Simulation summary

| formula | symmetry | system | method | remark | result |
|---|---|---|---|---|---|
| rutile TiO2 codoped with 1 Al_Ti and 1 F_O per 8 f.u. | - | most energetically favorable configuration examined, (101) film epitaxially constrained to the MoO2 lattice, symmetry P1, ideal rutile parent-cell axes | PBEsol | not checked against measurements; for one orientation of the dopants | a 4.649 Å; cell length b 4.846 Å; cell parameter along the c axis 2.899 Å; volume per f.u. 32.62 Å^3; maximum deviation of the cell angles from 90° 2.4 degrees |
| CdTe | - | H_i-As_Te associate, charge 0, C3v symmetry, local vibrational mode: the 3rd highest of 3, mostly of atoms other than the defect's H, 2-fold degenerate | r2SCAN | - | vibrational frequency in the harmonic approximation 203 cm^-1; harmonic frequency calculated in the 64-atom host supercell with one k-point 199 cm^-1; harmonic wavenumber with deuterium substituted for the hydrogen atom of the defect 201 cm^-1 |
| 2H-WSe2 | P63/mmc | point defect Cl_Se | HSE06 | - | d_min(Cl–W), q = 0 2.47 Å; displacement of Cl from the lattice site in charge state 0 0.09 Å |
| Ni-doped polar orthorhombic HfO2 (Pca2₁) with Ni on 9.38% of cation sites and charge-compensating vacancies on 4.69% of O sites | - | zero pressure, single Hf29Ni3O61 SQS realization, uniform (no nucleation or domain walls) switching via Pbcm with through-plane O displacement past the cations | r2SCAN+rVV10 | - | mean anion travel with respect to the cation sublattice 0.763 Å; path-averaged Z* per anion -2.01 e |
| SiH2I2 adsorbed on the clean RuAl(110) surface | - | molecularly adsorbed at 1.00 per nm² | r2SCAN+rVV10 | at best metastable, as a reacted form is lower in r2SCAN+rVV10 | net Bader charge of the adsorbate 0.09 e; work function shift upon adsorption -0.97 eV |
| a-InGaZnO4 | - | O atom (bonded to 1 In and 3 Zn at 2.01 to 2.30 Å), undefected host, quenched structure no. 7 | LAK on r2SCAN geometries | such values missed their lab check; a learned potential made the glass | ¹⁷O quadrupolar coupling constant C_Q 2.73 MHz |
| bare W(110) surface | - | Mo(CO)6 adsorbed, 1.13 nm² surface unit cell | r2SCAN+rVV10 | the adsorbed molecule has a nearly broken bond | dipole moment change per cell upon adsorption (positive end outward = positive) -0.14 e Å; Δφ on adsorption 0.21 eV; ΔE_ZPE of adsorption -0.10 eV; adsorption entropy from harmonic vibrational frequencies at 250 °C and 1 bar -229 J/(mol K) |
| hydroxylated monoclinic HfO2(-111) surface with terminal and bridging OH densities of 2.3 and 2.3 nm⁻², respectively | - | reaction O-H* + Hf(OiPr)4 → O-Hf(OiPr)3* + iPrOH (first ligand exchange), surface cell area 1.31 nm² | r2SCAN+rVV10 | - | length of the newly formed Hf-O bond in the product 1.92 Å |
| α-cristobalite SiO2(101) with 2.4 OSiMe3 and 2.4 OH per nm² | - | surface Si atom (bonded to O and 2 C, and to O of the adsorbate; 1.3 Å below the adsorbate-free surface's top heavy atom) beside reacted acetone (turned into C4H9O (with CH3 from the slab, on Si)), coverage 0.61 per nm² | r2SCAN+rVV10 | one of several forms of this termination; other products may be lower | silicon–oxygen bond length 1.67 Å; minimum bond distance r_min(Si–C) 1.85 Å; longest Si-C bond distance 1.86 Å; Si–O(ads) bond length 1.63 Å |
| InP | F-43m | in compression along [111], other stresses relaxed | PBEsol | - | compressive true stress σ_true at 22% compressive strain 15.2 GPa; compressive true stress σ_true at 23% compressive strain 15.2 GPa; compressive true stress σ_true at 24% compressive strain 13.8 GPa |
| fluorinated (-111) facet of m-ZrO2 carrying 18.0 F per square nanometre | - | reaction Zr* + 4 F* + 2 HCOOH(g) → Zr vacancy + ZrF2(HCOO)2(g) + 2 HF(g) at a top Zr atom (originally bonded to already come out onto the surface, 6.4 Å from its site, and has 6 F), for a reconstructed variant of the surface, lateral cell area 1.33 nm² | rev-vdW-DF2//r2SCAN+rVV10 | r2SCAN+rVV10 missed its lab check on which materials etch; the surface has many rebuilt forms, and lower ones may exist; the surface is metastable, as it has a lower form | overall reaction energy per atom removed 2.54 eV |
| gaseous Ti(OMe)4 | - | name: tetramethoxotitanium | ωB97X-D3(BJ) | - | energy of zero-point vibrations 4.557 eV |
| the reactant complex of the gas-phase ligand exchange RuOF4 + SiH3N(CH3)2 → RuO(N(CH3)2)F3 + SiH3F | - | singlet | PBE0-D3(BJ)//ωB97X-D3(BJ) | not checked against measurements | ΔH(298 K) relative to separated reactants -91.3 kJ mol⁻¹ |
| Pt | Fm-3m | freestanding 2.94 nm (100) film, 15 monolayers, 300 K, transport along [011], projected onto atomic spheres | PBEsol | - | relative contribution of atomic layer 7 from the top to the ballistic conductance 6.8 %; relative contribution of atomic layer 8 from the top to the ballistic conductance 6.6 % |
| NH2(ads) → NH(ads) + H(ads) on Si-terminated tetragonal WSi2(112) | - | - | r2SCAN+rVV10//rev-vdW-DF2 | the same calculation in rev-vdW-DF2 missed its lab check; the surface itself rearranges | transition-state energy relative to the adsorbed reactant 1.73 eV |
| cluster of 4 Pt atoms on Cu(111) | - | best structure from the search, no reaction with the substrate | r2SCAN+rVV10 | this method missed its lab check; a larger cell may hold a lower, longer shape | cluster binding energy per atom vs. separated adatoms on the surface (positive = bound) 0.50 eV; dissociation energy for loss of one atom as an isolated adatom 0.59 eV; ΔE per atom relative to bulk metal 0.88 eV; mean adsorption energy per atom relative to free atoms (positive = exothermic) 5.23 eV; energy required to break up into separate 2- and 2-atom clusters on the surface 0.98 eV |
| the reaction Al(CH3CH(CH2)CH3)2* + CuCl* → Al(CH3CH(CH2)CH3)2Cl* + Cu* on Al-terminated θ-CuAl2(001) | - | - | rev-vdW-DF2 | this method puts whole depositions too far uphill; the surface itself rearranges | ΔE_rxn (species adsorbed separately) -0.27 eV |
| gaseous Mo(acac)2 | - | name: bis(acetylacetonato)molybdenum | ωB97M-V//ωB97X-D3(BJ) | not checked against measurements; a ground state's spin is unsure | electron affinity (adiabatic, anion rearranged) 0.54 eV; anion vertical detachment energy (after anion rearrangement) 1.59 eV |
| amorphous MoO3 with 4.1 OH/nm² (model of the native oxide on Mo) | - | reaction SiMe2(NMe2)2 → SiC6H18N2(H)* (in which the surface's O-H bond parts, with what it took from the surface in brackets; SiMe2(NMe2)2 = bis(dimethylamino)dimethylsilane), A = 1.46 nm², P = 10 Pa | transition-state theory on r2SCAN+rVV10 | this method missed its lab check on sticking probabilities; an electron probably moves on adsorption; no saddle was found; one patch of a glass that a learned potential made; the adsorbed molecule is an ion | lg(rf / s⁻¹) per site, reverse reaction excluded, T = 250 °C 4.3 |
| interstitial-type H defect near the interface of a monoclinic ZrO2(001) layer on non-crystalline SiO2 | - | 4.7 Å from interface 1 on the monoclinic ZrO2 side, bound to 1 O in charge state +1 and 3 Zr in charge state -1 | HSE06 | one site in one model; a metastable level; the H stays a proton, with its electrons on the stack's own atoms; this method missed its lab check; includes rebonding | optical level for charge -1 to 0, above the valence-band maximum of monoclinic ZrO2 0.89 eV; reorganization energy in the final charge state, q = -1 → 0 2.13 eV; mass-weighted distortion ΔQ (0/-1) 5.3 amu^½ Å |
| F on O's site in amorphous In-Ga-Zn oxide (In:Ga:Zn = 5:1:6) | - | at an O site originally bonded to In at 2.14 Å, In at 2.20 Å, In at 2.21 Å | r2SCAN | a learned potential made the glass; not checked against measurements; one site in one model; in a larger cell the conduction band may take its electrons; includes a lasting rearrangement of the glass | (+/−) charge transition level below the CBM -0.95 eV |
| HfS2 monolayer on a polar CuInP2S6 monolayer | - | √3×√3-on-1×1 heterostructure, rotation angle θ = 30°, misfit strain in the polar layer, which is polarized toward the HfS2 on its Cu-containing side | r2SCAN+rVV10 | not checked against measurements | CB offset of HfS2 measured from the polar layer's CB edge -0.784 eV; HfS2 CB edge vs. vacuum below the polar layer -5.681 eV |
| amorphous In-Ga-Zn oxide (In:Ga:Zn = 1:1:4) | - | In atom (neighbours O at 2.07, 2.12, 2.14, 2.16 and 2.26 Å; nearest metal Zn at 2.99 Å; 2.5 Å from the defect) at an O vacancy holding two H (charge +1; as two H on metals; the missing O was bonded to 2 In and 2 Zn; nearest metals Zn at 2.0 Å, In at 2.0 Å, Zn at 2.2 Å, In at 2.9 Å and Ga at 3.0 Å) | HSE06 on r2SCAN geometries | a learned potential made the glass; the structure isn't a minimum in HSE06; this method's Ga and In couplings were 30 to 70% too small in two measured radicals; the isotropic part lacks core polarization; this form is never the stable one in HSE06 | ¹¹⁵In isotropic hyperfine coupling constant -83.6 MHz; ¹¹⁵In hyperfine interaction along the principal axis of weakest coupling -80.6 MHz; principal value of A(¹¹⁵In) with the second-largest magnitude -83.5 MHz; principal hyperfine parameter Aii of ¹¹⁵In (largest in magnitude) -86.6 MHz |
| elementary step AlH2(hfac)* → hfac* + AlH2* over Rh(111) | - | hfac: hexafluoroacetylacetonate | harmonic transition-state theory on r2SCAN+rVV10//rev-vdW-DF2 | the same calculation in rev-vdW-DF2 missed its lab check on barriers; a bond is so stretched that an adsorbate may be little more than its pieces; only an estimate, as no saddle converged; the slab's lower magnetic state isn't used | log10 of the backward rate constant in site⁻¹ s⁻¹ at 300 °C and unit coverages 7.6 |